First-principles data

Task: estimate the r2SCAN+rVV10 result for the SnBa₂Te₂Se₂(001) surface in P2₁/m (terminated by Ba over Te, from the bulk band edges).
Answer: E_vac − E_CBM 2.6 eV